Formula; Space group; Functional; Cell volume per atom [Å3/atom]
SiC2N4; Pn-3m; HSE06; 20.9